Crystal; Theory; Remark; Work function of the metal surface exposed by separating the interface [eV]; Work of adhesion Wad for rigid separation [J/m^2]
Cr3Zr on amorphous ZrO2; DFT (r2SCAN); a learned potential made the glass; 3.608; 3.487